Formula  Space group  Case  Method  Energy relative to the P3m1 ordering [meV atom⁻¹]
Hf5S2Se8  P-3m1  P-3m1 order with 10% unlike pairs  PET-MAD-S 1.6+D3(BJ) (machine-learned potential)  -0.176